Cs6CdC48 [P2/m], wavelength: 633, thickness: 10 by DFT (PBEsol) => contrast of the reflectance between polarisations at 633 nm 65 points, redness a* less yellowness b* 37
LiMg2Au [Fm-3m], wavelength: 633, thickness: 10 by DFT (PBEsol) => contrast of the reflectance between polarisations at 633 nm 0 points